Computed values

| Crystal | Space group | Case | Functional | Result |
|---|---|---|---|---|
| GaAl₅N₆ | P31m, trigonal | neutral N-site vacancy (V_N) (site 3 of 3), simulation box of 36 atoms | HSE06@PBE | calculated largest eigenvalue gap in the neighborhood of the Fermi level 3.051 eV; calculated ε(lowest unoccupied) − ε(highest occupied) 0.709 eV; total magnetic moment per cell 1 μB; largest local spin magnetic moment μ_spin 0.135 μB |
| SnZrS₄ | P2/m, monoclinic | - | HSE06 | calculated band-gap energy 0.47 eV |